First-principles data

Ba₄CaInAl₅ (P6̄m2) was studied in BEEF-vdW, where its density of states within about 0.4 eV of the Fermi energy equals 0.630 states/eV per atom.
Within HSE06, Cd substituting for Fe (Cd_Fe) in D019 Fe₃Sn (P6₃/mmc) (substituted fraction x = 1/18) is found to have a density of states within about 0.4 eV of the Fermi energy of 0.325 states/eV per atom, a spin polarization around the Fermi energy of -33.79 %, a net spin magnetization integrated over the cell of 49.55 Bohr magnetons and a largest local spin magnetic moment μ_spin of 3.108 Bohr magnetons.
MnCrAl₂B₂ (C2/m) was studied in optB86b-vdW, where its density of states within about 0.4 eV of the Fermi energy equals 0.548 states/eV per atom.
Within r2SCAN+D3(BJ), O substituting for C (O_C) (next to 3 Ta and 3 Zr) in Zr₂Ta₂WC₅ (C2/m) (substituted fraction x = 1/15) is found to have a density of states within about 0.4 eV of the Fermi energy of 0.261 states/eV per atom.
Within r2SCAN+SOC, Sr2Pt3AuGe4 (P-4m2) is found to have a density of states within about 0.4 eV of the Fermi energy of 0.407 states/eV per atom.
Within sX-LDA, neutral Al on the Au site (Al_Au) in Zr₂AuAl₃ (R3̄m) (supercell size: 48 atoms) is found to have a density of states within about 0.4 eV of the Fermi energy of 0.616 states/eV per atom.
Nb₃In (Pm3̄n) was studied in optB88-vdW, where its density of states within about 0.4 eV of the Fermi energy equals 1.333 states/eV per atom.
Within MN15-L, As substituting for Si (As_Si) (site 1 of 3) in β′-Mg₉Si₅ (substituted fraction x = 1/10) is found to have a density of states within about 0.4 eV of the Fermi energy of 0.222 states/eV per atom.
Within PBEsol, neutral Ti on the Hf site (Ti_Hf) in HfTiN₂ (R3̄m) (supercell size: 28 atoms) is found to have a density of states within about 0.4 eV of the Fermi energy of 0.407 states/eV per atom.
Neutral Ge on the As site (Ge_As) in La₂Ni₂GeAs (P6̄m2) (supercell size: 24 atoms) was studied in r2SCAN, where its density of states within about 0.4 eV of the Fermi energy equals 0.727 states/eV per atom.
Neutral Ga on the Pd site (Ga_Pd) in MgPd₂Ga (P4/mmm) (supercell size: 32 atoms) was studied in r2SCAN, where its density of states within about 0.4 eV of the Fermi energy equals 0.350 states/eV per atom.
As substituting for Ru (As_Ru) in B2 ruthenium monoaluminide (Pm3̄m) (dopant: As, 12.5%) was studied in HSE06 (remark: doubtful), where its density of states within about 0.4 eV of the Fermi energy equals 0.326 states/eV per atom.
Neutral Cu on the Ge site (Cu_Ge) in CuAlGe (F4̄3m) (supercell size: 24 atoms) was studied in rSCAN, where its density of states within about 0.4 eV of the Fermi energy equals 0.266 states/eV per atom.
F substituting for O (F_O) (site 2 of 3) in Pd₄AgO₈ (C2/m) (substituted fraction x = 1/16) was studied in r2SCAN, where its density of states within about 0.4 eV of the Fermi energy equals 0.389 states/eV per atom.
Within PBEsol, a neutral Al vacancy (V_Al) in CaIrGaAl (R3m) (supercell size: 52 atoms) is found to have a density of states within about 0.4 eV of the Fermi energy of 0.441 states/eV per atom.
A15 W₃Si was studied in r2SCAN, where its density of states within about 0.4 eV of the Fermi energy equals 0.412 states/eV per atom.